Simulation summary

PBE predicts that a substitutional Ga impurity at the Sn site in CaB2SnO6 (R-3) (sublattice concentration 1/4) has a net spin magnetic moment per cell of 1 μB and a maximum atom-resolved spin moment of 0.073 μB.
PBEsol gives a neutral missing Ta atom in B-Ta2O5 (periodic cell with 28 atoms) a net spin magnetic moment per cell of 1 μB and a maximum atom-resolved spin moment of 0.348 μB.
vdW-DF predicts that a neutral Se vacancy in Mo2SeTe3 (P3m1) (24-atom cell) has a net spin magnetic moment per cell of 0.092 μB and a maximum atom-resolved spin moment of 0.033 μB.
PBEsol predicts that a substitutional Ag impurity at the Si site in SiO2 (P6322) (sublattice concentration 1/12) has a net spin magnetic moment per cell of 3 μB.
PBEsol gives a substitutional Fe impurity at the Ga site in ordered In0.75Ga0.25P (Amm2) (sublattice concentration 1/4) (remark: doubtful: the moment doesn't fit the electron count, so bands are partly filled on this k-mesh) a net spin magnetic moment per cell of 4.182 μB and a maximum atom-resolved spin moment of 2.885 μB.
PBE+D3(BJ) gives a substitutional As dopant in S (P3221) (sublattice concentration 1/27) a net spin magnetic moment per cell of 1 μB and a maximum atom-resolved spin moment of 0.674 μB.
r2SCAN gives a neutral Ni-on-Mn antisite (site 2 of 2) in Mn3NiF8 (P2/m) (24-atom cell) a net spin magnetic moment per cell of 9 μB and a maximum atom-resolved spin moment of 4.605 μB.
PBEsol predicts that a substitutional Cu impurity at the Be site in CoBe (Pm-3m) (sublattice concentration 1/16) (remark: doubtful) has a net spin magnetic moment per cell of 7.049 μB.
PBE predicts that a neutral missing Ba atom in WCaBa2O6 (I4/m) (periodic cell with 30 atoms) has a net spin magnetic moment per cell of 2 μB and a maximum atom-resolved spin moment of 0.286 μB.
LAK predicts that a neutral missing Ca atom in Ni2CaO4 (C2/c) (periodic cell with 28 atoms) has a net spin magnetic moment per cell of 6 μB and a maximum atom-resolved spin moment of 0.931 μB.
RPBE gives a neutral missing O atom in ilmenite-type NiMnO3 (periodic cell with 40 atoms) a net spin magnetic moment per cell of 10 μB and a maximum atom-resolved spin moment of 3.253 μB.
r²SCAN+rVV10 predicts that a substitutional Pb impurity at the In site (next to 1 As and 3 P) in In6SbAs2P3 (P31m) (x_Pb = 5.56%) (remark: doubtful) has a net spin magnetic moment per cell of 0.500 μB and a maximum atom-resolved spin moment of 0.061 μB.
r2SCAN predicts that neutral H in an interstitial position in ordered Na0.5Li0.5C (C2) (periodic cell with 24 atoms) has a net spin magnetic moment per cell of 1 μB and a maximum atom-resolved spin moment of 0.335 μB.
r²SCAN+D4 predicts that a substitutional N impurity at the O site (site 4 of 4) in CuMgO2 (P21/m) (x_N = 12.5%) (remark: doubtful: a missing or small moment may come from starting with too little spin, or none) has a net spin magnetic moment per cell of 0.953 μB and a maximum atom-resolved spin moment of 0.564 μB.
LDA predicts that a neutral missing C atom in beta-SiC (periodic cell with 54 atoms) has a net spin magnetic moment per cell of 0.004 μB and a maximum atom-resolved spin moment of 0.000 μB.
PBEsol gives a substitutional Bi impurity at the Sn site in SnGe2O6 (C2/c) (sublattice concentration 1/4) a net spin magnetic moment per cell of 0.926 μB and a maximum atom-resolved spin moment of 0.156 μB.
PBE+D3(BJ) gives a neutral missing Si atom (site 2 of 2) in ordered Sn1.5Ge0.5SiN4 (Pm) (periodic cell with 28 atoms) (remark: doubtful: the moment doesn't fit the electron count, so bands are partly filled on this k-mesh) a net spin magnetic moment per cell of 2.497 μB and a maximum atom-resolved spin moment of 0.919 μB.
PBE gives neutral Cu on the Sc site in AlCu2ScO4 (P2/m) (periodic cell with 32 atoms) (remark: doubtful: the moment doesn't fit the electron count, so bands are partly filled on this k-mesh) a net spin magnetic moment per cell of 1.611 μB and a maximum atom-resolved spin moment of 0.664 μB.
r2SCAN predicts that a neutral N vacancy (site 6 of 16) in Si2GeN4 (P1) (28-atom cell) has a net spin magnetic moment per cell of 1 μB and a maximum atom-resolved spin moment of 0.234 μB.
LDA gives a substitutional Si impurity at the N site (site 1 of 3) in InAlSc4N6 (C2) (sublattice concentration 1/24) (remark: doubtful) a net spin magnetic moment per cell of 0.082 μB and a maximum atom-resolved spin moment of 0.031 μB.
PBEsol gives a substitutional F impurity at the O site in Gd2O2Se (P-3m1) (x_F = 8.33%) a net spin magnetic moment per cell of 83 μB and a maximum atom-resolved spin moment of 6.746 μB.
r2SCAN gives a substitutional Ag impurity at the Sr site in fluorite-type SrCl2 (Fm-3m) (sublattice concentration 1/8) a net spin magnetic moment per cell of 0.996 μB and a maximum atom-resolved spin moment of 0.232 μB.
PBE+D3 predicts that a neutral missing Ga atom in ordered Ga0.5Al0.5P (P3m1) (periodic cell with 36 atoms) (remark: doubtful: the moment doesn't fit the electron count, so bands are partly filled on this k-mesh) has a net spin magnetic moment per cell of 1.5 μB and a maximum atom-resolved spin moment of 0.575 μB.
PBE+D3(BJ) gives a substitutional N impurity at the S site (site 6 of 6) in ordered SnS1.5Se0.5 (P3m1) (sublattice concentration 1/18) (remark: doubtful) a net spin magnetic moment per cell of 0.992 μB.